DFT results

- beta-FeP4 (space group C2/c, no. 15), C in an interstitial position (C_i): the study of a defect (r²SCAN, against HSE06's band edges) defect formation energy E_f (E_F at midgap, most favorable chemical potentials) 4.10 eV, midgap interstitial formation energy E_form relative to the elemental phase 4.10 eV
- MgZn2S3 (space group Cmc21), interstitial Co: the study of a defect (r²SCAN, against HSE06's band edges) defect formation energy E_f (E_F at midgap, most favorable chemical potentials) 2.09 eV, midgap interstitial formation energy E_form relative to the elemental phase 2.09 eV
- M'-type LuTaO4, Na-on-Lu substitution (Na_Lu): the study of a defect (r²SCAN, against HSE06's band edges) defect formation energy E_f (E_F at midgap, most favorable chemical potentials) 0.64 eV
- tetragonal MgZnSi2As4 (space group I-4, no. 82), Ru-on-Si substitution (Ru_Si): the study of a defect (r²SCAN, against HSE06's band edges) defect formation energy E_f (E_F at midgap, most favorable chemical potentials) 2.29 eV, mid-gap defect formation energy minimised over sites and allowed chemical potentials 2.29 eV
- cubic CuAl5S8 (space group F-43m, no. 216), P-on-S substitution (P_S): the study of a defect (r²SCAN, against HSE06's band edges, with one trapped carrier's self-interaction removed) defect formation energy E_f (E_F at midgap, most favorable chemical potentials) 0.82 eV
- MgZnSn2As4 (space group I-4), interstitial Cl: the study of a defect (r²SCAN+rVV10, against HSE06's band edges) defect formation energy E_f (E_F at midgap, most favorable chemical potentials) 3.18 eV, midgap interstitial formation energy E_form relative to the elemental phase 0.53 eV
- orthorhombic In4Te3 (space group Pnnm, no. 58), Be in an interstitial position (Be_i): the study of a defect (r²SCAN+rVV10, against HSE06's band edges) defect formation energy E_f (E_F at midgap, most favorable chemical potentials) 0.55 eV, midgap interstitial formation energy E_form relative to the elemental phase 0.51 eV
- orthorhombic Bi2MoO6 (space group Aea2, no. 41), Zn-on-Bi substitution (Zn_Bi): the study of a defect (r²SCAN, against HSE06's band edges) defect formation energy E_f (E_F at midgap, most favorable chemical potentials) 1.45 eV
- CuSCN (space group P63mc), Sn on S's site: the study of a defect (r²SCAN, against HSE06's band edges) defect formation energy E_f (E_F at midgap, most favorable chemical potentials) 3.45 eV
- zincblende GeSi (space group F-43m, no. 216), Ni-on-Si substitution (Ni_Si): the study of a defect (r²SCAN, against HSE06's band edges) defect formation energy E_f (E_F at midgap, most favorable chemical potentials) 2.48 eV
- tetragonal AgHg2AlS4 (space group I-42m, no. 121), interstitial Ag (Ag_i): the study of a defect (r²SCAN, against HSE06's band edges) defect formation energy E_f (E_F at midgap, most favorable chemical potentials) 0.39 eV, midgap interstitial formation energy E_form relative to the elemental phase 0.39 eV
- pyrite-type GeN2 (space group Pa-3, no. 205), Zr-on-Ge substitution (Zr_Ge): the study of a defect (r²SCAN, against HSE06's band edges) defect formation energy E_f (E_F at midgap, most favorable chemical potentials) 2.54 eV
- cubic RuO4, Mn in an interstitial position (Mn_i): the study of a defect (r²SCAN+rVV10, against HSE06's band edges) defect formation energy E_f (E_F at midgap, most favorable chemical potentials) 2.53 eV, midgap interstitial formation energy E_form relative to the elemental phase -3.70 eV
- monoclinic Ba2SiTe4 (space group P21/m, no. 11), Ni in an interstitial position (Ni_i): the study of a defect (r²SCAN+rVV10, against HSE06's band edges) defect formation energy E_f (E_F at midgap, most favorable chemical potentials) 1.36 eV, midgap interstitial formation energy E_form relative to the elemental phase 0.71 eV
- monoclinic Cs2In2Sb3 (space group P21/c, no. 14), P in an interstitial position (P_i): the study of a defect (r²SCAN+rVV10, against HSE06's band edges) defect formation energy E_f (E_F at midgap, most favorable chemical potentials) 1.21 eV, midgap interstitial formation energy E_form relative to the elemental phase 0.98 eV
- diamond cubic Si (space group Fd-3m), In on Si's site: the study of a defect (r²SCAN, against HSE06's band edges) defect formation energy E_f (E_F at midgap, most favorable chemical potentials) 1.45 eV
- clinoenstatite (MgSiO3) (space group P21/c), interstitial O: the study of a defect (r²SCAN, against HSE06's band edges) defect formation energy E_f (E_F at midgap, most favorable chemical potentials) 2.63 eV, midgap interstitial formation energy E_form relative to the elemental phase 1.53 eV
- triclinic Ge3Si13 (space group P1, no. 1), Tl-on-Ge substitution (Tl_Ge): the study of a defect (r²SCAN, against HSE06's band edges) defect formation energy E_f (E_F at midgap, most favorable chemical potentials) 1.80 eV
- beta-Ga2Se3 (space group Cc, no. 9), As-on-Se substitution (As_Se): the study of a defect (r²SCAN, against HSE06's band edges, with one trapped carrier's self-interaction removed) defect formation energy E_f (E_F at midgap, most favorable chemical potentials) 0.56 eV
- monoclinic Cd2Sn2SbAs3 (space group C2, no. 5), Br in an interstitial position (Br_i): the study of a defect (r²SCAN+rVV10, against HSE06's band edges) defect formation energy E_f (E_F at midgap, most favorable chemical potentials) 2.15 eV, midgap interstitial formation energy E_form relative to the elemental phase 0.67 eV
- monoclinic Ag2TeS3 (space group Cc, no. 9), H in an interstitial position (H_i): the study of a defect (r²SCAN, against HSE06's band edges) defect formation energy E_f (E_F at midgap, most favorable chemical potentials) 1.20 eV
- tetragonal Hg2Cd2ZnSe5 (space group I-4m2, no. 119), Ni in an interstitial position (Ni_i): the study of a defect (r²SCAN+rVV10, against HSE06's band edges) defect formation energy E_f (E_F at midgap, most favorable chemical potentials) 1.25 eV, midgap interstitial formation energy E_form relative to the elemental phase 0.96 eV
- trigonal Ca3Mg2Cu2P4 (space group P-3m1, no. 164), Cl in an interstitial position (Cl_i): the study of a defect (r²SCAN, against HSE06's band edges) defect formation energy E_f (E_F at midgap, most favorable chemical potentials) 2.87 eV, midgap interstitial formation energy E_form relative to the elemental phase 0.07 eV
- monoclinic Cu3POSe3 (space group Cm, no. 8), B-on-P substitution (B_P): the study of a defect (r²SCAN, against HSE06's band edges) defect formation energy E_f (E_F at midgap, most favorable chemical potentials) 2.84 eV, mid-gap defect formation energy minimised over sites and allowed chemical potentials 2.84 eV